Simulation summary

According to r2SCAN meta-GGA, Ba on Hf's site next to Ta on Hf's site in monoclinic HfO2 in P21/c (charge -1) (remark: such values missed their lab check) has an initial-state ΔBE(O 1s) vs. defect-free crystal (single atom at r = 1.3 Å from defect center) of -0.15 eV, an initial-state ΔBE(O 1s) vs. defect-free crystal (single atom at r = 1.5 Å from defect center) of 0.02 eV, an initial-state ΔBE(O 1s) vs. defect-free crystal (single atom at r = 2.4 Å from defect center) of 0.30 eV, an initial-state ΔBE(O 1s) vs. defect-free crystal (single atom at r = 2.6 Å from defect center) of -0.12 eV, an initial-state ΔBE(O 1s) vs. defect-free crystal (single atom at r = 2.9 Å from defect center) of -0.91 eV and an initial-state ΔBE(O 1s) vs. defect-free crystal (single atom at r = 3.0 Å from defect center) of -0.51 eV.
At the r2SCAN+rVV10 level, the band of the torsion of CH3 bonded to three Mo (one mode per cell) at the reacting site after the step NMe2* → NMe* + CH3* (earlier: NMe2 is adsorbed alone) on pristine Mo(110) (cell covering 1.1 square nanometres) (remark: such values missed their lab check in r2SCAN+rVV10; the product may have lower forms) shows a harmonic vibrational frequency of 466 1/cm and a harmonic frequency with H replaced by D of 331 1/cm.
At the HSE06 hybrid DFT level, Ge on Al's site next to a vacancy of O in alpha-Al2O3 in R-3c (net spin 1 μB at charge +2 and 0 μB at charge +1) (remark: one charge is never the lowest (negative U)) shows a configuration coordinate displacement ΔQ for the +2/+1 transition of 3.88 amu^½ Å and a peak atomic displacement for the +2/+1 charge-state pair of 0.43 angstrom.
At the DD-r2SCAN level, antisite oxygen on the nitrogen sublattice (ON) in sinoite (disilicon dinitride oxide) (M_tot = 0 μ_B at q = +1, M_tot = 1 μ_B at q = 0) (remark: one charge is never the lowest (negative U); one vibration describes it poorly; such barriers missed their lab check, and real ones can be far lower) shows a classical barrier for hole capture at charge state 0 (configuration-coordinate diagram) of 1.76 eV.
According to r2SCAN on r2SCAN+rVV10 geometries, a C atom (bonded to 3 H and C) of intact adsorbed EtSH on bare Cu(100) surface (coverage 0.99 × 10¹⁴ cm⁻²) has a ground-state Bader charge of C of 0.07 e.
According to r2SCAN on HSE06 geometries, Sc on Al's site next to a vacancy of Al in wurtzite AlN in P63mc (charge 0, spin 3/2, about Cs symmetry, nucleus: Al with 4 N at 1.87 to 1.89 Å, 1.87 Å from the atom with the most spin, mean of 2 alike, the higher in isotropic coupling's size of 2 such) (remark: the sign means little, as η is near 1) has a ²⁷Al quadrupolar coupling constant of 2.57 MHz.
At the HSE06 ΔSCF on r2SCAN+rVV10 geometries level, a Br atom (in Br3Ti; bonded to Ti; accepting an H bond from O) of the adsorbed product of the step O-H* + TiBr4 → O-TiBr3* + HBr on hydroxylated (001) face of anatase-phase TiO₂ bearing 4.7 terminal OH groups per square nanometer (coverage 0.78 × 10¹⁴ cm⁻²) (remark: not checked against measurements; the real surface's full reconstruction is left out; the product may have lower forms) shows an EB(Br 3d5/2) − EB(Br 3d5/2, Br bonded to Ti in TiBr₄ gas) of -1.42 eV.
At the HSE06 hybrid DFT level, a nitrogen–zirconium defect pair (NO–ZrSi) in quartz (silica) in #154 (ground-state configuration in each charge state) (remark: the pair may not be bound; the supercell may bias an open shell's anisotropy; not checked against measurements) shows a lowest principal elastic dipole moment at charge 0 (positive sign: defect expands the lattice) of -0.5 eV, a P2 (q = 0), elastic dipole tensor eigenvalue with P1 ≤ P2 ≤ P3 (positive for expansion) of 5.4 eV and an elastic dipole tensor, max. principal value (q = 0, > 0 for expansion) of 11.3 eV.
According to rev-vdW-DF2, an ordered monolayer of the phosphonic acid C7H9O3P (R-PO(OH)2 → RPO3H* + ½ H2, R = benzyl) on bare TiN(100) surface (coverage 3.74 molecules nm⁻², 1 per surface cell) (remark: not checked against measurements) has a reaction energy per molecule relative to the uncoated surface and gas-phase molecules (negative = favorable) of -3.46 eV, a monolayer formation energy per unit area from the uncoated surface and the gas (negative if favourable) of -12.9 eV/nm² and a surface work function prior to functionalisation of 3.20 eV.
According to r2SCAN+rVV10, the band of the bend of OH bonded to Ga (mixed with the bend of OH bonded to two Zn; the higher in wavenumber of 2 such; one mode per cell) at the reacting site after the step O-HfCl3* + H2O → O-HfCl2(OH)* + HCl (earlier: HfCl4 binds at O-H and loses Cl as HCl) on amorphous InGaZnO4 with 6.9 OH per nm² (1.2 nm² cell) (remark: such values missed their lab check in r2SCAN+rVV10; one small patch, and a learned potential made the glass; other bonds also changed, which the equation doesn't show; the product may have lower forms) has a harmonic vibrational frequency of 979 1/cm and a harmonic frequency with H replaced by D of 730 1/cm.
According to r2SCAN meta-GGA, an additional vanadium atom in the amorphous Ir₄₅Ta₅₅ matrix (seeded in the largest open-volume sites and relaxed, site-averaged) (remark: this method missed its lab check; a learned potential made the glass; single hops understate the barrier to diffusion) has a min Em (single hop) of 1.31 eV.
According to DD-PBE0 on HSE06 geometries, a copper-on-gallium substitution (CuGa) in zinc-blende gallium phosphide (charge -1, spin 1/2, about C1 symmetry, nucleus: P with 4 Ga at 2.36 to 2.38 Å, 5.89 Å from the atom with the most spin, mean of 2 alike) (remark: the isotropic part lacks core polarization) has an isotropic component of the phosphorus-31 hyperfine tensor of 20.8 MHz and a dipolar ³¹P hyperfine coupling T (A∥ = A_iso + 2T) of 10.9 MHz.
At the r2SCAN meta-GGA level, an O atom (bonded to 2 In and 1 Ga; 2.45 Å from the defect) at an O vacancy holding two H (charge 0; as two H on metals; the missing O was bonded to 2 In, 1 Ga and 1 Zn; nearest metals Zn at 2.1 Å, Ga at 2.1 Å, In at 2.2 Å, In at 2.3 Å and In at 3.4 Å) in amorphous indium gallium zinc oxide with an atomic ratio of In:Ga:Zn = 5:1:3 (remark: such values missed their lab check; a learned potential made the glass) shows an electric quadrupole coupling constant C_Q of the O-17 nucleus of 4.54 MHz and an EFG asymmetry parameter η of 0.15.
At the r2SCAN on HSE06 geometries level, Be on B's site next to Be on B's site in h-BN in P63/mmc (at the measured lattice, charge +1, spin 3/2, about C1 symmetry, nucleus: B with 3 N at 1.43 to 1.45 Å, 1.43 Å from the atom with the most spin) (remark: in a test radical the isotropic part was over 25% off the all-electron value) shows a ¹¹B Fermi contact term A_iso of -9.99 MHz and a b(¹¹B) (A∥ = a + 2b) of 1.32 MHz.
At the RPBE//r2SCAN+rVV10 level, the reaction Ga(C2H5)* + 2 F* → Ga vacancy + GaF2(C2H5)(g) at a top Ga atom (originally bonded to 6 F) on GaF₃ (011̄2) facet at its site of sixfold coordination (simulation cell with a 2.01 nm² cross-section parallel to the surface) (remark: not checked against measurements; a state may be metastable) shows an E_des of the etch product of 1.63 eV.
According to HSE06 on r2SCAN geometries, Be interstitial at an a-type TED in GaN (gallium nitride) in #186 (Burgers vector 1/3⟨11-20⟩, line along [0001], glide plane (1-100), core structure: 8 ring, one defect per 10.4 Å of line) (remark: the same calculation in r2SCAN missed its lab check in Si; the clean core has a lower form, which was corrected for; the core shifts or is rebuilt, so it depends on the defects' spacing) has a binding energy to the dislocation (positive = attractive) for a mid-gap Fermi level, charge state 0 at the core and +2 in the bulk of 4.23 eV and a defect–dislocation binding energy for q = +2, positive for attraction of 3.36 eV.
According to r2SCAN meta-GGA, cadmium diffusion by exchange with a vacancy in Nb₂N (diniobium nitride) in #162 (substituting for Nb, as a complex with a vacant Nb site) (remark: not checked against measurements) has a vacancy–solute binding energy, positive for attraction of 0.34 eV.
According to RPBE//r2SCAN+rVV10, the reaction As (second layer) + Si (top layer) → As (top layer) + Si (second layer) (direct exchange between the top two layers; the two bonded atoms swap places directly, with no adatom or vacancy to help) on bare Si(001)-(2×1) surface, biaxial strain −3.0% (cell cross-section 2.22 nm² parallel to the surface) (remark: not checked against measurements; a bare dimer is flat rather than buckled in some state) has a reaction barrier, largest energy increase from a minimum to a saddle of 0.87 eV and a backward barrier, largest climb from a minimum to a saddle of 1.82 eV.
At the LAK on r2SCAN geometries level, an In atom (bonded to 5 O; 3.54 Å from the defect) at interstitial H (charge -1; as a hydroxyl; nearest metals Ga at 2.4 Å, In at 2.4 Å, In at 2.5 Å, In at 2.7 Å and In at 3.5 Å) in amorphous oxide of In and Ga in the atomic ratio 3:1 (remark: such values missed their lab check, which had only other elements; a learned potential made the glass; metals trap two of the electrons, and in HSE06 such forms are almost never as stable as charge +1; includes a lasting rearrangement of the glass) shows a ¹¹⁵In NQCC (C_Q) of -195 MHz.
At the HSE06 on r2SCAN+rVV10 geometries level, antipolar orthorhombic (Pbca) Hf0.5Zr0.5O2 with Sc on 9.38% of the cation sites and V on 9.38% of the cation sites (stress-free, one quasi-random Hf13Zr13Sc3V3O64 cell) (remark: not checked against measurements) shows an energy relative to the polar orthorhombic Pca2_1 phase of 34.5 meV per formula unit.
According to PBEsol on r2SCAN geometries, dissolved La in RhAl in Pm-3m (rich limits set by the pure elements or spontaneous vacancies, ignoring other compounds) (remark: the same calculation in r2SCAN missed its lab check; may not be converged with the cell's size; this route is in doubt) has a Q (V_Rh mechanism, equilibrium, Rh-rich, from the most stable site) of 9.40 eV and an activation energy for Rh-vacancy-mediated diffusion at equilibrium under Al-rich conditions, referenced to the most stable site of 3.60 eV.
At the HSE06 hybrid DFT level, Si dangling bond with two Si and one O back bonds near the Si(001)/HfO₂ interface (0.4 Å into the Si from interface 1, the upper (001) face of Si against HfO2, total charge 0, reaction: Si-H + HF → Si-F + H2) (remark: one path at one site in one model; not checked against measurements) shows an initial-state energy relative to the isolated neutral passivated site and gas-phase HF of 0.25 eV, a TS energy vs. isolated neutral passivated site + HF(g) of 1.02 eV, a final-state energy relative to the isolated neutral passivated site and gas-phase HF of -0.75 eV and an energy of the separated products relative to the separated reactants of -1.08 eV.
At the r2SCAN+rVV10 on rescaled rev-vdW-DF2 geometries level, outward diffusion of O at the Pt(111) surface (the most weakly bound atom of an adsorbed layer of 4.2 O atoms/nm² (2 per cell), with the others left on the surface, from its most stable site up to 2.15 Å deep to that on the surface) (remark: not checked against measurements) shows an overall energy barrier without zero-point correction of 0.22 eV.
According to r2SCAN meta-GGA, diffusion of the B interstitial or interstitialcy along the Σ3 (111)[1-10] symmetric tilt grain boundary in diamond-cubic Si (charge 0) (remark: not checked against measurements; a filled level lies in the conduction band, so the defect's own charge may not be the cell's) has a migration energy along [11̄0] of 0.48 eV, a migration energy along [112̄] of 0.48 eV, a lowest-direction migration energy relative to bulk of 0.21 eV and a migration barrier in the easiest direction minus the bulk's, plus the segregation energy of -0.05 eV.
At the r2SCAN ΔSCF on r2SCAN+rVV10 geometries level, a C atom (bonded to 3 H and C) of intact adsorbed Pt(MeCp)Me3 on bare Co(0001) surface (coverage 1.19 × 10¹⁴ cm⁻²) (remark: not checked against measurements; at best metastable, as a reacted form is lower) shows a core-level C 1s binding-energy shift (relative to C bonded to 3 H and C in gaseous Pt(MeCp)Me3, after adding the adsorbate-free surface's work function) of -0.62 eV, an initial-state part of the C 1s shift (relative to C bonded to 3 H and C in gaseous Pt(MeCp)Me3, after adding the adsorbate-free surface's work function) of 1.26 eV and a final-state (screening) part of the C 1s shift (relative to C bonded to 3 H and C in gaseous Pt(MeCp)Me3, after adding the adsorbate-free surface's work function) of -1.88 eV.
At the r2SCAN + harmonic transition-state theory level, an O vacancy near the interface of orthorhombic Hf0.5Zr0.5O2(100) on amorphous SiO2 (0.3 Å into the orthorhombic Hf0.5Zr0.5O2 from interface 2, total charge 0, reaction: the O vacancy + H2 → 2 H on its cations) (remark: one path at one site in one model; may include a change elsewhere in the stack; only H's modes are counted; no tunnelling; not checked against measurements) shows a forward kinetic isotope effect, kH/kD, at 125 °C of 1.6, a forward kinetic isotope effect, kH/kD, at 400 °C of 1.8, a factor by which the reverse reaction is faster with hydrogen than with deuterium at 125 °C of 1.9 and a factor by which the reverse reaction is faster with hydrogen than with deuterium at 400 °C of 1.6.
According to r2SCAN on HSE06 geometries, a beryllium–germanium defect pair (BeGa–GeGa) in monoclinic gallium oxide (charge +1, spin 1/2, on the Ga site with 4 O at a mean 1.84 Å and the Ga site with 4 O at a mean 1.84 Å, about C1 symmetry, nucleus: Ga with 6 O at 1.94 to 2.09 Å, 4.17 Å from the atom with the most spin) has an e²qQ/h for ⁶⁹Ga of 8.95 MHz and an atomic spin population (Voronoi partitioning) of 0.000 electrons.
At the binary-encounter-Bethe (BEB) theory on G0W0 levels//ωB97X-D3(BJ) level, gaseous PF3 (name: phosphorus trifluoride) (remark: not checked against measurements) shows an electron-impact TICS at 200 eV of 5.45 Å², an electron-impact TICS at 500 eV of 3.57 Å² and an electron-impact TICS at 1000 eV of 2.27 Å².
According to HISS, an As dangling bond (backed by two Ga and one As) with S in place of the As near the interface of Al2O3 on As-terminated GaAs(001) (1.2 Å into the GaAs from interface 2, the lower As-terminated (001) face of GaAs against Al2O3) (remark: one site in one model; shallow levels aren't counted) has a most stable defect charge state with the Fermi energy at the valence-band maximum of GaAs of 0.00 e and a stable charge q at the GaAs conduction-band edge Fermi level position of -2 e.
According to LDA + Kubo-Greenwood on PBEsol geometries, amorphous Co50Ti50 (melt-quenched, begun with parallel moments, atoms at rest, two spin channels in parallel) (remark: the same calculation in PBEsol missed its lab check on glasses; spin mixing could raise it; a learned potential made the glass) has a ρ(T → 0) of 168 μΩ·cm.
At the r2SCAN meta-GGA level, an additional molybdenum atom in the amorphous GeSe matrix (in charge state +1, EF = (E_VBM + E_CBM)/2, averaged over the most favourable site per cell) (remark: not checked against measurements; a learned potential made the glass) shows a heat of solution relative to bulk Mo of 0.42 eV and a solution energy relative to a free Mo atom of -5.19 eV.
At the rev-vdW-DF2 level, Al(CH₃)₂Cl(ads) → Al(CH₃)₂(ads) + Cl(ads) on Al-terminated RuAl(100), CH₃-precovered at 6.5 nm⁻² (1.07 nm² of surface per periodic cell) (remark: the saddle has no imaginary mode on a rigid slab; the layer rearranges into a higher form than its reference, and a lower one may exist) shows a TS Al···Cl distance (bond cleavage) of 3.14 angstrom, a net adsorbate charge at the transition state from Bader analysis of -0.38 e and an E_ZPE(TS) − E_ZPE(IS) of 0.05 eV.